Simulation summary

With PET-MAD-S 1.6 (machine-learned potential), we obtain for WBa3Se6 (Fm-3m, No. 225) a volume of 32.8 Å³ per atom.